Computed values

Calculations on Nb4MoMn (P4/mmm) with r2SCAN yield a volume of 16.4 Å³/atom.

Calculations on AgMnIrO6 (P-31c) with r2SCAN yield a bulk modulus of 107 GPa.